DFT results

| Formula | Case | Method | Remark | Outward kinetic energy of escaped oxygen (estimated, 13.76 eV recoil) [eV] | Outward kinetic energy of escaped oxygen (estimated, 14.39 eV recoil) [eV] |
|---|---|---|---|---|---|
| α-Al2O3(0001) fluorinated with 5.1 nm⁻² terminal F and 5.1 nm⁻² bridging F | recoil ejection of O from the surface, kick along the outward normal to the O atom, which has 3 O-Al bonds to the surface and lies 2.37 Å below the highest atom, 1.37 nm² cell at 0 K | r²SCAN molecular dynamics | not checked against measurements | 0.96 | 2.04 |